spinel MgIn₂Se₄ by r2SCAN (remark: without LO-TO splitting) -> maximum zone-center phonon frequency (no LO-TO splitting) 259 cm^-1
TiAg₂ in I4/mmm by PBEsol -> cell volume per atom 16 Å³ per atom
Fe₅NiGa₂ in I4/mmm, -3% biaxial strain in the (100) plane, other dimensions held by r2SCAN -> electronic DOS in a window of about ±0.2 eV centered on the Fermi energy 0.495 states/eV per atom, spin polarization around the Fermi energy -64.51 %, maximum spin magnetic moment on a single atom 2.620 μ_B, strain energy 30.93 meV per atom, average in-plane stress (tensile positive) -15.19 GPa
Zr₃TiSi₄ in Pm by AM05 -> electronic DOS in a window of about ±0.2 eV centered on the Fermi energy 0.289 states/eV per atom